Calculations on Mg on Zn's site next to interstitial F in InGaZnO4 (P2/m) (with its cations ordered, in its lowest form at each charge) with r²SCAN (remark: not checked against measurements) yield a lowest principal value of the elastic dipole tensor for q = -1, E$_{F}$ = E$_{VBM}$ (positive = expansive) of 0.4 eV, a middle eigenvalue of the elastic dipole tensor, charge state -1, E$_{F}$ at the valence band maximum (positive for lattice expansion) of 9.5 eV and a largest eigenvalue of the defect force-dipole tensor at charge -1, with the Fermi level at the valence band edge (positive when the defect expands the lattice) of 12.3 eV. Calculations on the dissociation of adsorbed CHCHCHCHCHCHCHCH into adsorbed CHCHCHCHCHCHCCH and H on Cu(111) with harmonic transition-state theory on optB88-vdW//rev-vdW-DF2 (remark: the same calculation in rev-vdW-DF2 missed its lab check on barriers) yield a log10(k$_{1}$/s⁻¹), forward step, T = 200 °C of -1.6, a log10(k$_{1}$/s⁻¹), forward step, T = 300 °C of 1.1, a log10(k$_{1}$/s⁻¹), forward step, T = 400 °C of 2.9 and a log10 of the reverse rate constant in s⁻¹ at 300 °C, per site at unit coverages of 4.7. With RPBE//rev-vdW-DF2, we obtain for the reaction Ru(chd)(CO)3* + O* → Ru(cyclo[CH2CHCHCHCHCH])(CO)3* + OH* on Ru(0001) precovered with 7.5 O per nm² (1.59 nm² cell, chd: 1,3-cyclohexadiene) a reaction barrier referenced to the separately adsorbed reactants of 1.82 eV. With scalar-relativistic ωB97M-V, we obtain for a pair of neutral K and Kr atoms in vacuum (lowest electronic state found, spin-unrestricted) (remark: unlike r2SCAN's) a difference between the numbers of majority- and minority-spin electrons at 1.1 Å of 1. With r2SCAN+rVV10//rev-vdW-DF2, we obtain for the ALD surface step HCOOH* + F* → HCOO* + HF* on Mo(110) with 10.7 nm⁻² of preadsorbed F (1.12 nm² cell) (remark: not checked against measurements; the layer rearranges into a higher form than its reference, and a lower one may exist; an adsorbed state may be short-lived; the layer has a lower arrangement that the search missed) a reaction energy for separately adsorbed reactants and products of 0.13 eV. With rev-vdW-DF2, we obtain for solid In2(C7H8NO)2(Me)4 (C7H8NO has SMILES CC([O-])c1ccccn1) (molecular crystal, space group P2/c, 2 formula units per primitive cell, hypothetical packing copied from the Ga analogue) a nearest In–C distance between neighboring molecules of 4.39 Å. With transition-state theory on r2SCAN+rVV10, we obtain for the reaction N-H* + butanal → N-(butanal·H)* on AlN(0001), with NH2 on three in four of the top Al atoms and NH3 on the rest (1.00 nm² cell, gas at 10 Pa) (remark: this method missed its lab check on sticking probabilities; a lower, reacted state exists; the polar slab has an unscreened field) an Arrhenius E$_{a}$ of the reaction from the adsorbed state at 250 °C of 0.66 eV, a log₁₀ of the Arrhenius prefactor for the surface reaction starting from the adsorbed state, in s⁻¹, at 250 °C of 10.6, a base-10 logarithm of the unimolecular rate constant from the adsorbed state in s⁻¹ at 250 °C of 4.3, a log10 of the rate constant of the reverse reaction in s⁻¹ at 250 °C of 11.8 and a log10 of forward reaction events per site per second at 250 °C, disregarding the reverse reaction of -3.9. Calculations on CH$_{2}$NH* → CH$_{2}$* + NH* over the Si-terminated (011) facet of PtSi (b < a < c) with harmonic transition-state theory on optB88-vdW//rev-vdW-DF2 (remark: the same calculation in rev-vdW-DF2 missed its lab check on barriers; the surface itself rearranges) yield a log10 of the reverse rate constant in s⁻¹ at 300 °C, per site at unit coverages of 6.1. With r2SCAN + transition-state theory with r2SCAN vibrations, we obtain for the Ta adatom on Si-terminated CuAl2-type Ta2Si(211) (ideal cut) (remark: this method missed its lab check on pure metals' adatoms; its lowest form is Ta on Si's site plus Si adatom; may include the magnetism of the slab's underside; another, rearranged cut of this plane is lower; this ideal face wouldn't be stable in equilibrium) a log10 D$_{defect}$ (cm²/s) at 300 °C, ⊥ [$\bar{1}$11] of -22.4, a log10(δD_s / cm³ s⁻¹) at 100 °C across [$\bar{1}$11], stoichiometric crystal of -56.9, a log10(δD_s / cm³ s⁻¹) at 300 °C across [$\bar{1}$11], stoichiometric crystal of -40.3 and a log10(δD_s / cm³ s⁻¹) at 400 °C across [$\bar{1}$11], stoichiometric crystal of -35.7. Calculations on the reaction RuCpEt(CO)2 → RuC9H10O2* (in which the surface's Si-N bond parts; RuCpEt(CO)2 = dicarbonyl(cyclopentadienyl)(ethyl)ruthenium) at a full inhibitor layer of acetic acid (bound by AcOH + NH2* → C2H3O2* + NH3; 4.3 per nm²), less one molecule per cell, on a-Si$_{3}$N$_{4}$ slab terminated by NH$_{2}$ (4.3 nm⁻²) and NH (4.3 nm⁻²) (1.16 nm² cell) with rev-vdW-DF2//r2SCAN+rVV10 (remark: not checked against measurements; its edge-sharing tetrahedra may be unusually reactive; one patch of a glass that a learned potential made; the slab has a lower form) yield an E$_{TS}$ − E(separated reactants) of 0.73 eV, an activation barrier from the adsorbed state of 1.45 eV, a shift of the transition-state energy by the inhibitor, inhibited less uninhibited surface, each at its best site of 0.34 eV and a ΔE, separated reactants → adsorbed products of -0.59 eV. With r2SCAN+rVV10, we obtain for Si-for-Zn substitution at the (21$\bar{3}$0) 180° domain wall of wurtzite-structure ZnO (an IDB* with a kink every 2½ cells, whose step moves those kinks, charge +2, one defect per 89 Å² of wall) (remark: not checked against measurements) an intrinsic domain-wall motion barrier (no defect) for the same wall area of 0.491 eV. With r2SCAN on HSE06 geometries, we obtain for a copper-for-silicon substitution (CuSi) in α-quartz SiO$_{2}$ (charge -2, spin 1/2, about C2 symmetry, nucleus: Si with 4 O at 1.59 to 1.62 Å, 5.94 Å from the atom with the most spin, mean of 2 alike) a spin-up minus spin-down electron count in the atom's Voronoi cell of 0.000 electrons. Calculations on an In atom (neighbours O at 2.06, 2.08, 2.12, 2.54 and 2.54 Å; H at 1.74 Å; nearest metal Zn at 3.03 Å; 1.74 Å from the defect) at interstitial H (charge -1; as H on metal; nearest metals In at 1.7 Å, In at 2.0 Å, Ga at 2.6 Å, Ga at 2.7 Å and Ga at 3.5 Å) in amorphous In-Ga-Zn oxide (In:Ga:Zn = 3:2:1) with LAK on r2SCAN geometries (remark: such values missed their lab check, which had only other elements; a learned potential made the glass; usually not the lowest form at this charge) yield a C_Q (e²qQ/h) of ¹¹⁵In of -263 MHz and an electric field gradient asymmetry parameter of 0.79. Calculations on the reaction AlHI2* → AlHI* + I* on Al/Co-terminated CoAl(110) with harmonic transition-state theory on r2SCAN+rVV10//rev-vdW-DF2 (remark: the same calculation in rev-vdW-DF2 missed its lab check on barriers; an adsorbate has partly split; the barrier may be too low, as DFT didn't follow the whole path; the slab's lower magnetic state isn't used) yield a log10(k$_{1}$/s⁻¹), forward step, T = 200 °C of 9.6, a log10(k$_{1}$/s⁻¹), forward step, T = 300 °C of 10.1 and a log10(k$_{1}$/s⁻¹), forward step, T = 400 °C of 10.5. Calculations on gaseous CuCp(C2H4) (name: (cyclopentadienyl)(ethylene)copper) with ωB97M-V//ωB97X-D3(BJ) (remark: not checked against measurements) yield an ionisation energy (vertical) of 7.50 eV and an adiabatic ionisation energy of 7.31 eV. With RPBE, we obtain for a single Ru adatom on the Co(0001) surface whose outermost layer is one-quarter Ir (remark: the added element's arrangement is assumed) a minimum adatom–Co distance at the TS of the lowest-barrier hop of 2.29 Å, a height above the topmost atom of the clean surface at the saddle point of the lowest-barrier hop of 1.87 Å, a Bader charge at the transition state for the most favourable hop of 0.05 e and an adatom local spin magnetic moment, magnitude, by Hirshfeld analysis at the saddle of the minimum-barrier hop of 2.01 μ_B.